formula  space group  case  theory  remark  result
wurtzite gallium nitride  -  Sc(Ga)–Be(Ga) complex, charge -1  r²SCAN  -  Bader charge of N (one atom 3.5 Å from the defect's centre) -1.67 e; Bader charge of Ga (mean over 2 atoms 4.1 Å from the defect's centre) 1.61 e; Bader charge of Ga (mean over 2 atoms 4.5 Å from the defect's centre) 1.60 e
ordered InAs0.25P0.75  P-43m, cubic  point defect Pt(i), an ordered alloy  r2SCAN+rVV10 with HSE06 band edges  a lower state may be missing  highest stable charge 1 e; lowest stable charge 0.00 e
V_Ga close to the interface of Al2O3 on the Ga-terminated (001) face of GaAs  -  9.0 Å into the GaAs from interface 2, the lower cation-terminated (001) face of GaAs against Al2O3, at a site bonded to 4 As  HISS  one site in one model; a metastable level in HSE06; the defect moves or rebonds away from this site; not converged with the cell's size; the same calculation in HSE06 missed its lab check  transition level above valence band of GaAs (+1/0) 1.18 eV; transition level above valence band of GaAs (+1/-1) 0.61 eV; transition level above valence band of GaAs (0/-1) 0.05 eV
hydrogenated amorphous silicon, with 10% H (modelled as H12Si108)  -  reaction Si-Si + HCl → Si-Cl + H-Si of one molecule with one Si-Si bond, at one 2.29 Å bond picked for a low transition state, with the attacked Si bonded to 4 Si, and the leaving Si to 4 Si at angles of 62°, 111° and 138° to the bond, with the molecule beside it, before it reacts  r2SCAN+rVV10  a learned potential made the glass  distance from the attacked Si to the leaving Si 2.33 Å; distance from the attacked Si to the molecule's Cl 3.16 Å; distance from the molecule's Cl to the transferred H 1.35 Å; distance from the leaving Si to the transferred H 2.36 Å